Compound & Space group & Case & Theory & Remark & Optical birefringence (extraordinary minus ordinary) & measured \\
\hline
CaMg$_{3}$C$_{4}$N$_{8}$ & #166 & - & DFT-PBEsol & - & 0.523 & - \\
Sc$_{2}$BiAsO$_{6}$ & #160 & - & DFT-PBEsol & doubtful: two programs disagree under PBEsol & -0.094 & - \\
caesium silver indium chloride double perovskite & #225 & - & DFT-PBEsol & - & 0.000 & - \\
InSbO$_{3}$ & #160 & pressurized to 4.5 GPa & DFT-PBEsol & doubtful: two programs disagree under PBEsol & -0.095 & - \\
MgTiIrAl & #216 & - & DFT-PBEsol & - & 0.000 & - \\
TlAlMo2O8 & P-3m1 & - & DFT-r2SCAN & doubtful: two programs disagree under PBEsol & -0.057 & - \\
stannic sulfide & #227 & - & DFT (LDA) & - & 0.000 & SnS2 (CdI2 type, P-3m1): size of the birefringence = 0.69 (single crystal, at 690 nm) \\
RbMgAgTe$_{2}$ & #119 & ε_[001] = -1%, uniaxial & DFT-PBEsol & doubtful: two programs disagree under PBEsol & -0.110 & - \\